Computed values

At the LAK on r2SCAN geometries level, an In atom (bonded to 6 O; 3.67 Å from the defect) at an O vacancy (charge 0; the missing O was bonded to 1 In, 1 Ga and 2 Zn; nearest metals In at 1.7 Å, Zn at 1.9 Å, Zn at 2.1 Å, Ga at 2.6 Å and In at 3.3 Å) in amorphous InGaZnO4 (a-InGaZnO4) (remark: such values missed their lab check, which had only other elements; a learned potential made the glass) shows a C_Q (e²qQ/h) of ¹¹⁵In of 210 MHz.